Calculations on B2 TiCo with r2SCAN+rVV10 yield a density of states N(E) averaged over approximately E<sub>F</sub> ± 0.2 eV of 0.597 states/eV per atom, a ⟨v<sub>F</sub>⟩ of 4.214 10⁵ m/s, a spin polarization near the Fermi level of 65.92 % and a highest spin moment of any atom of 1.360 μB.
Calculations on Ga<sub>5</sub>N<sub>2</sub>AsSb<sub>2</sub> (R3m) with DFT-PBEsol yield a theoretical density of 5.781 g/cm3, a mean nearest-neighbour distance of 2.216 Å, a unit-cell edge length a of 3.794 Å, a cell length c of 48.05 Å and a d<sub>avg</sub> (Ga site to first-shell neighbours) of 2.314 Å.
With DFT-r2SCAN, we obtain for BaScAgTe<sub>3</sub> (barium scandium silver telluride) (Cmcm) (remark: doubtful) a low-frequency dielectric constant of 22.3.
With DFT-r2SCAN, we obtain for intermetallic MgZnIn (F-43m) a V/N of 21.6 Å^3/atom.
Calculations on D022 NbPd<sub>3</sub> (biaxially strained by -1% in the (110) plane) with DFT-PBEsol (remark: without LO-TO splitting) yield a highest Γ-point phonon frequency of 225 cm^-1.
Calculations on TaNiB (Cmcm) with BEEF-vdW yield a density of states N(E) averaged over approximately E<sub>F</sub> ± 0.2 eV of 0.345 states/eV per atom.
With MACE-MPA-0 (machine-learned potential), we obtain for TeSe<sub>3</sub>O (P1) (biaxially strained by -2% in the (010) plane) (remark: without LO-TO splitting) a highest Γ-point phonon frequency of 522 cm^-1.
Calculations on Ge<sub>7</sub>Si<sub>3</sub> (R3m) (biaxially strained by +1.6% in the (11-20) plane) with HSEsol yield a V/N of 22.1 Å^3/atom.
With PET-OMat-S (machine-learned potential), we obtain for Cu<sub>2</sub>SiS<sub>3</sub> (Cmc2<sub>1</sub>) (biaxially strained by +2.25% in the (010) plane) a strain energy per atom of 7.759 meV per atom and a mean in-plane stress (negative in compression) of 3.060 GPa.
With DFT-PBEsol, we obtain for D022 NbNi<sub>3</sub> (+0.5% axial strain in the [110] direction) a density of states N(E) averaged over approximately E<sub>F</sub> ± 0.2 eV of 0.419 states/eV per atom, a ⟨v<sub>F</sub>⟩ of 4.016 10⁵ m/s, a strain energy per atom of 0.269 meV per atom and a uniaxial stress σ (positive in tension) of 1.393 GPa.
With r2SCANh, we obtain for Ga<sub>3</sub>PAsSb (Cm) a V/N of 23.7 Å^3/atom.
Calculations on ZrTiB4 (P6/mmm) (1 + 1 superlattice) with DFT-r2SCAN yield a c-axis resistivity–mean free path product of 29.65 10⁻¹⁶ Ω m².